crystal & symmetry & case & method & result \\
\hline
Ca$_2$OSe & Pmmm, #47 & - & the study of doping limits (r2SCAN, against HSE06's band edges) & p-type pinning energy relative to the VBM -0.57 eV; depth of the n-type pinning level below the bottom of the conduction band -0.71 eV \\
CaYSiO3N & Pnma & - & PBEsol, at the ground state's structure & estimated energy of the trivalent cerium 5d state below the bottom of the conduction band 0.55 eV \\
In$_3$Cu$_2$Co & Cmmm, #65 & (0 2 1)-oriented surface & r²SCAN & work function Φ 4.26 eV \\
ordered W$_{0.875}$Mo$_{0.125}$Se$_2$ & P-6m2, #187 & - & r2SCAN+rVV10 & E$_{form}$ -0.63 eV/atom \\
AlGaO$_3$ & R3c, #161 & - & a fit to the RPA's screening (on r2SCAN's bands) & range-separation parameter of the model dielectric function 1.51 Å⁻¹ \\
Ga$_2$Cd$_2$Ni$_3$ & I4/mmm, #139 & (0 0 1)-oriented surface, without spin polarization & r²SCAN & surface energy σ 0.75 J m-2 \\
NiZr2Te4 & Pm & - & r²SCAN & density 6.04 g/cm^3; formation energy with respect to competing phases 27 meV/atom; cohesive energy 4.51 eV/atom; DOS at the Fermi level 0.22 per eV per atom \\
Sn$_6$TiO$_8$ & I-4, #82 & - & r2SCAN+rVV10 & E$_{form}$ -1.77 eV/atom \\
GaLa$_6$Te$_5$ & P-3m1, #164 & - & r2SCAN+D4 & bulk modulus K 56 GPa \\
Al$_2$PtFe & P4/mmm, #123 & - & r²SCAN & density 9.46 g/cm^3; formation energy with respect to competing phases 99 meV/atom; cohesive energy 5.05 eV/atom; DOS at the Fermi level 0.27 per eV per atom \\
ZnCdPBr & Pna2$_1$, #33 & - & r²SCAN & E$_{form}$ -0.54 eV/atom \\
AlPd$_2$CsGe & P4/nmm, #129 & - & GGA-PBEsol & E$_{form}$ -0.54 eV/atom \\